one additional Cu atom in a low-density amorphous SiO2 network (total cell charge -1, mean over cells of the lowest-energy site) was studied in r²SCAN (remark: this method missed its lab check; the glass is a bond-switching model), where its nearest-neighbor distance of Cu equals 1.94 Å.